anti-bixbyite Mg3N2, Br_N center (site 2 of 2), on 1 of 16 sublattice sites by PBEsol+D3(BJ) (remark: doubtful) => net spin moment of the cell 0.444 μB, largest spin moment on one atom 0.006 μB
Zr6GeBi2 (space group P-62m), (10-10) surface, 13.2 Å film by DFT-LDA => work function 4.1 eV